the gas-phase dissociative electron attachment e⁻ + SiCl3(OSiH3) → SiCl3⁻ + SiH3O
functional: B2GP-PLYP-D3(BJ)//ωB97X-D3(BJ)
remark: not checked against measurements
thermodynamic threshold (T = 0 K): 2.97 eV

gas-phase ion-pair formation e⁻ + FeCp(CO)2 → Fe(CO)2⁺ + Cp⁻ + e⁻
functional: ωB97M-V//ωB97X-D3(BJ)
remark: not checked against measurements
thermodynamic threshold (T = 0 K): 8.33 eV